First-principles data

| Compound | Symmetry | System | Theory | Remark | Result |
|---|---|---|---|---|---|
| clean Mo(110) | - | Hf atom (bonded to 4 O, and to Mo of the surface) of intact adsorbed Hf(OiPr)4, coverage 0.65 per nm² | r²SCAN+rVV10 | - | smallest bonded Hf–O distance 1.93 angstrom; maximum bond distance r_max(Hf–O) 2.15 angstrom; bond length between adsorbate Hf and surface Mo 2.83 angstrom; Δz above the uppermost heavy atom of the adsorbate-free surface 2.5 angstrom |
| alpha-Al2O3 | R-3c | interstitial Pt, charge -1, spin 1/2, about C1 symmetry, nucleus: O with 3 Al at 1.81 to 1.94 Å and 1 Pt at 2.23 Å, 2.23 Å from the atom with the most spin | r²SCAN on HSE06 geometries | this charge is never the stable one; in a test radical the isotropic part was over 25% off the all-electron value | isotropic hyperfine parameter a for ¹⁷O -105 MHz; uniaxial hyperfine constant b of the oxygen-17 nucleus (A∥ = a + 2b) -24.1 MHz |
| F-adsorbed cubic TaN(100) (θ = 2.6 F/nm², initially adsorbate-free surface) | - | reaction HF(g) → F(surface) + 1/2 H2(g), 0.77 nm² cell | rev-vdW-DF2//r²SCAN+rVV10 | not checked against measurements; the starting surface has a lower form | avg. reaction energy, zero to current coverage -1.87 eV |
| rutile germania | No. 136 | Pb on the Ge site | DD-RSH-CAM | this charge state isn't settled | minimum Pb–O interatomic distance in charge state +2 1.95 angstrom; lead displacement from the lattice site in the +2 charge state 0.47 angstrom |
| bilayer of α-In2Se3-type Al2Te3 (fourfold side down) on α-In2Se3-type Al2Te3 (fourfold side up) midway between AcBbA BaAcB and AcBbA CbBaC stacking | - | sites lettered from the bottom, anions in capitals | rev-vdW-DF2 | not checked against measurements; sensitive to the choice of valence shells | energy relative to AcBbA BaAcB stacking 16.42 meV per unit cell; van der Waals gap (distance between facing atomic planes) 3.623 angstrom |
| product complex of the gas-phase protolysis Cu(dmap)2 + HCOOH → Cu(HCOO)(dmap) + Hdmap | - | doublet; Hdmap: 1-dimethylamino-2-propanol, dmap: 1-dimethylamino-2-propoxide | ωB97X-D3(BJ) | - | r_H–O (bond formed during the reaction) 0.99 angstrom; MBO(H–O) for the bond formed during the reaction 0.86 |
| zinc blende gallium(III) arsenide | No. 216 | complex formed by Be on the Ga site and Te on the As site, charge 0 | r²SCAN | such values missed their lab check; one k-point can split like atoms by about 0.3 eV | mean initial-state As 3d binding energy shift of 3 atoms at 2.9 Å from the defect centre, relative to the pristine crystal -0.26 eV; mean initial-state As 3d binding energy shift of 2 atoms at 5.2 Å from the defect centre, relative to the pristine crystal 0.10 eV |
| interstitial Ni atom in a-SiC:H with 42% H | - | charge 0, mean over cells | PBEsol on r²SCAN geometries | not checked against measurements; the glass is a bond-switching model | barrier to diffuse 10 Å from its lowest-energy site 1.86 eV |
| cleavage of the Si-N bond in Si(NH2)(OH)2-NH2 (Si3N4 cluster model) by aqueous HF in the presence of HCl | - | 3 further explicit waters, etchant at 1 mol/L, its parts already together, associative path | ωB97M-V/SMD//B3LYP-D4 | this method missed its lab check; ωB97M-V's Si-N barriers are far below those from measured etch rates | electronic part (gas phase) of the Gibbs activation barrier at 25 °C 38.6 kJ/mol; continuum solvation contribution to the Gibbs energy of activation at 25 °C 19.6 kJ/mol; zero-point correction to the Gibbs free energy barrier at 25 °C -14.8 kJ/mol; thermal enthalpy contribution to ΔG‡ at 25 °C 2.2 kJ/mol; −TΔS‡ at 25 °C -4.8 kJ/mol |
| second transition state in the aqueous cleavage of the Ge-Ge bond of Ge(OH)F2-GeH3 (a cluster model of germanium) by HF | - | 3 further explicit waters, etchant at 1 mol/L, associative path; at this point: Ge-Ge breaks and H transfer | B3LYP-D4/C-PCM | - | distance between the central Ge and the leaving Ge 2.742 angstrom; imaginary frequency magnitude 1032 cm⁻¹ |
| a single Zn adatom at a B step (with a triangular microfacet) of Rh(111) | - | - | r²SCAN+rVV10 | the slab's magnetism may be an artefact | step attachment energy at the ascending step edge, relative to the terrace (negative if bound to the step) -0.713 eV |
| reaction of the F⁻ anion with Ti(OH)3–OTi(OH)3 (model compound for TiO2) that cleaves the Ti–O linkage in water | - | 3 further explicit waters, etchant at 1 mol/L, a path on which the metal first binds the new group | ωB97M-V/C-PCM//B3LYP-D4 | this method missed its lab check; the metal has fewer neighbors than in many solids, so may react far more easily than its film; the metal may hold too few waters; ωB97M-V's barriers on metals are below measured ones; forms with a further bridge, which can be much lower, were left out | log10(k_Eyring/s⁻¹) per bond at 25 °C with 1 mol/L etchant 3.9 |
| titanium monosilicide (TiSi) | No. 62 | dissolved V, rich limits set by the pure elements or spontaneous vacancies, ignoring other compounds | r²SCAN | this method missed its lab check | Q (V_Ti mechanism, equilibrium, Ti-rich, from the most stable site) 6.59 eV; Si-rich equilibrium activation enthalpy of diffusion via V_Ti, with its most stable site as the zero of energy 4.98 eV |
| post-reaction complex of the ligand exchange Ti(CH3)3I + Al(CH3)3 → Ti(CH3)4 + Al(CH3)2I in the gas phase | - | singlet | ωB97X-D3(BJ) | - | Ti–I separation for the bond that undergoes scission in the reaction 2.85 angstrom; Mayer bond order of the reaction's scissile Ti–I bond 0.59; Al–C separation for the bond that undergoes scission in the reaction 2.03 angstrom; Mayer bond order of the reaction's scissile Al–C bond 0.75; r_Ti–C (bond formed during the reaction) 2.47 angstrom; MBO(Ti–C) for the bond formed during the reaction 0.43 |
| gaseous BCl(hmds) | - | name: (bis(trimethylsilyl)amido)chloroboron | ωB97M-V//ωB97X-D3(BJ) | not checked against measurements | adiabatic EA with rearrangement of the anion 2.25 eV |
| reaction Sc(Me-amd)Cp2(g) + Al(N(CH3)2)3(g) → ScAl(s) + 15/2 C2H2(g) + 5 HCN(g) + 17/2 H2(g) | - | Me-amd: N,N'-dimethylacetamidinate | CCSD(T) with measured sublimation enthalpies and rev-vdW-DF2's formation energy of the solid | - | enthalpy of reaction at 298 K 26.97 eV |
| monolayer phosphorene (free-standing) containing Ni_P | - | - | r²SCAN+rVV10 | depends on the cell's size; such values missed their lab check | (0/+1) CTL above the VBM -0.29 eV; (0/+1) CTL below the CBM 1.33 eV; absolute (+1/0) transition level (vacuum level = 0) -5.49 eV |
| h-boron nitride | - | complex formed by a B-on-N antisite and C on the N site, at the measured lattice, charge 0, spin 1/2, about C1 symmetry, nucleus: B with 2 N at 1.42 Å and 1 B at 1.60 Å, 1.6 Å from the atom with the most spin | HSE06 | in a test radical the isotropic part was over 25% off the all-electron value | a_iso(¹¹B) 4.90 MHz; axial part b of the boron-11 hyperfine tensor (where A∥ = a + 2b) 5.87 MHz |
| wurtzite GaN | P63mc | Fe on Ga's site next to O on N's site, charge 0, spin 2, about Cs symmetry, nucleus: Ga with 4 N at 1.92 to 1.96 Å, 3.12 Å from the atom with the most spin, mean of 2 alike | r²SCAN on HSE06 geometries | - | ⁶⁹Ga nuclear quadrupole coupling eQV_zz/h -5.02 MHz; integrated spin magnetization in the atom's Voronoi volume 0.008 electrons |
| N2O* → NO* + N* on Ru(0001) with 1.9 chd per nm² | - | 1.59 nm² cell, chd: 1,3-cyclohexadiene | harmonic transition-state theory on r²SCAN+rVV10//rev-vdW-DF2 | the same calculation in rev-vdW-DF2 missed its lab check on clean surfaces' barriers | log10 of the forward rate constant in s⁻¹ at 200 °C 9.8; log10 of the forward rate constant in s⁻¹ at 300 °C 10.3; log10 of the forward rate constant in s⁻¹ at 400 °C 10.7; log10(k_rev/s⁻¹) at 300 °C, per site at unit coverages -6.0; log₁₀ of the reaction probability per gas-surface collision at 300 °C, without blocking by the layer 0.0 |
| F-covered AlN(0001) having three F atoms for each four uppermost Al | - | ligand transfer F* + BCl3 → Cl* + BFCl2, which hands Cl to a top Al atom (originally bonded to 3 N and 3 F), 1.33 nm² cell | r²SCAN+rVV10 | the polar slab has an unscreened field | zero-point vibrational energy correction to the barrier from the adsorbed state 0.01 eV; ZPE correction to the transition-state energy (vs. separated reactants) 0.06 eV; ZPE correction to the adsorption energy before reaction 0.05 eV; ΔZPE of reaction (separated reactants → separated products) 0.02 eV |
| reaction CuI* + H* → Cu* + HI* on Al/Cu-terminated θ-CuAl2(101) | - | - | rev-vdW-DF2 | this method missed its lab check; only an estimate, as no saddle converged | ETS − EIS, with the reactants adsorbed separately as the initial state 1.67 eV |
| monoclinic HfO2(-111) with a hydroxylated surface of 2.3 μ1-OH and 2.3 bridging OH per nm², in which 3.1 OH per nm² were replaced by F | - | recoil ejection of HfF from the surface, kick along the outward normal to the group HfF as a whole with ligands that it shared with its neighbours, which has 6 Hf-O and 1 F-Hf bonds to the surface and whose Hf lies 2.01 Å below the highest atom, 1.31 nm² cell at 0 K | r²SCAN | on a coarse k-mesh that may miss the band edges | calculated VBM–CBM gap of the slab before the recoil kick 4.91 eV |
| amorphous In-Zn-O with In:Zn = 5:1 | - | 12 O atoms (those within 4 Å of the defect) at an O vacancy holding one H (charge +1; as H on metal; the missing O was bonded to 3 In; nearest metals In at 1.9 Å, In at 2.0 Å, In at 2.1 Å, In at 3.6 Å and In at 3.7 Å) | r²SCAN | not checked against measurements; a learned potential made the glass; without the cell's charged background, about 0.2 eV higher per unit of positive charge | initial-state contribution to the mean oxygen 1s binding-energy shift from the same atoms in the absence of the defect 0.14 eV |